DFT results

bare TiN film surface, (100) orientation, reaction SiH3(NiPr2) → SiH3* + NiPr2* (dissociative adsorption), surface supercell of 1.16 nm² by r2SCAN+rVV10 (remark: its electronic state is in doubt) => Bader charge of the reacting Ti atom at the transition state 1.98 e, Bader charge of the reacting Si atom at the transition state 2.86 e, Bader charge of the reacting N atom at the transition state -1.16 e
clean (101) surface of anatase TiO$_2$, etch step NF3(g) → F (on 1 Ti) + F (on 2 Ti) + NF (on 1 O), which frees NOF, with the surface's Ti-O and Ti-O parted (NF3 breaking its N-F bond), cell area 1.16 nm² by r2SCAN+rVV10 => Bader charge of the reacting Ti atom at the transition state 2.37 e, Bader charge of the reacting O atom at the transition state -1.01 e, Bader charge of the reacting N atom at the transition state 0.88 e, Bader charge of the reacting F atom at the transition state -0.56 e